First-principles data

We ran DFT (r2SCAN) on Ta14NbMo (Cmmm) and found that its nearest neighbours (Ta–Mo) is 2.78 Å, its nearest neighbours (Ta–Nb) is 2.81 Å and its nearest neighbours (Ta–Ta) is 2.82 Å.